DFT results

| compound | symmetry | theory | result |
|---|---|---|---|
| ZrMoP | #189 | r2SCAN | plasma energy 2.4 eV; root mean square Fermi speed 0.31 ×10⁶ m/s; coupling weighted logarithmic mean phonon energy 24 meV; coupling weighted root mean square phonon energy 27 meV; lambda times mean square phonon energy 210 meV²; phonon energy below which half of lambda lies 24 meV |
| BaSrMgAs2 | #36 | r2SCAN and r2SCAN+rVV10 | electronic permittivity 7.75; ionic permittivity 7.14; refractive index 2.78; birefringence 0.017; reflectance below the gap 0.222; electronic polarisability 24.9 Å³ per formula unit |